Computed values

1. orthorhombic AmClF<sub>2</sub> (Cmcm, #63): DFT-r2SCAN convex hull distance ΔE<sub>hull</sub> 0.0 meV per atom, cohesive energy of the solid 4.80 eV/atom, ρ<sub>calc</sub> 7.50 g/cm3, E<sub>form</sub> (SOC) -3.488 eV/atom
2. RuIrTe4 (P21/c): DFT-r2SCAN computed band gap including spin-orbit coupling 0.00 eV
3. hexagonal Zr<sub>4</sub>CuInC<sub>2</sub> (P-6m2, #187): DFT-r2SCAN absorptive part of the interband relative permittivity at 3 eV 15, absorptive part of the interband relative permittivity at 5 eV 10
4. tetragonal SrPdGa<sub>6</sub> (P4/mmm, #123): DFT-r2SCAN enthalpy of formation -0.49 eV/atom
5. monoclinic CsK<sub>2</sub>YbCr<sub>2</sub>O<sub>8</sub> (Cm, #8): DFT-HSE06 computed direct band gap 2.28 eV
6. hexagonal HfCu<sub>2</sub>Zn (P6<sub>3</sub>/mmc, #194): DFT-r2SCAN Hf 5d orbital occupancy per atom 3.5, occupied Hf 5d band center relative to the Fermi level -2.40 eV, Cu 3d orbital occupancy per atom 9.7, occupied Cu 3d band center relative to the Fermi level -3.59 eV, Zn 3d orbital occupancy per atom 9.9, occupied Zn 3d band center relative to the Fermi level -7.33 eV
7. tetragonal IrPtIn<sub>2</sub> (P4/mmm, #123): DFT-r2SCAN R(450 nm) 47 %, R(550 nm) 48 %, R(633 nm) 48 %, R(650 nm) 49 %
8. cubic ScHfRhPd (F-43m, #216): DFT-r2SCAN average Sc Bader charge 1.60 e, average Hf Bader charge 1.61 e, average Rh Bader charge -1.75 e, average Pd Bader charge -1.45 e
9. Sc5CoZn4 (P4/mmm): DFT-r2SCAN average interband ε₂ between 800 and 2500 nm 14
10. tetragonal Sr<sub>2</sub>Pd<sub>3</sub>AuZn<sub>4</sub> (P-4m2, #115): DFT-r2SCAN bulk modulus B<sub>0</sub> 79 GPa
11. orthorhombic BaPt<sub>5</sub>Au<sub>7</sub> (Imm2, #44): DFT-r2SCAN unscreened Drude plasma frequency ħω_p 4.08 eV, lowest of the three principal unscreened plasma energies 3.76 eV, negative of the ratio of the real to the imaginary part of the permittivity at 633 nm 0.29, solar absorptance α<sub>s</sub> (opaque) 39 %, fraction of daylight transmitted by a 10-nm-thick film 29 %, spectral width of the indefinite-permittivity range 0.00 eV
12. rhombohedral MgInGaO<sub>4</sub> (R3m, #160): DFT-r2SCAN electron effective mass m<sub>n</sub>* (density of states) 0.27 m_e, CB effective density of states at 300 K 3.6e+18 cm⁻³, ΔE to next CB 2.75 eV, hole eff. mass 4.1 m_e, effective hole mass for density of states calculations 19 m_e, valence band effective density of states N<sub>v</sub> at 300 K 2e+21 cm⁻³
13. monoclinic CaMg<sub>11</sub>Pd (C2/m, #12): DFT-r2SCAN Pd 4d orbital occupancy per atom 9.7, occupied Pd 4d band center relative to the Fermi level -3.12 eV
14. monoclinic BaF<sub>3</sub> (P2<sub>1</sub>/m, #11): DFT-HSE06 maximum absolute local magnetic moment on F (atomic-sphere integration) 0.59 Bohr magnetons
15. hexagonal Rb<sub>5</sub>AuAs<sub>2</sub> (P6<sub>3</sub>/mmc, #194): r2SCAN+rVV10 Au–As nearest-neighbor distance 2.49 angstrom, Rb–As nearest-neighbor distance 3.40 angstrom, Rb–Au nearest-neighbor distance 3.42 angstrom
16. trigonal CsLiNpCl<sub>6</sub> (P-31c, #163): r2SCAN+U depth of the opposite-spin VBM below the overall VBM 0.57 eV, CBM offset between the two spin channels 0.67 eV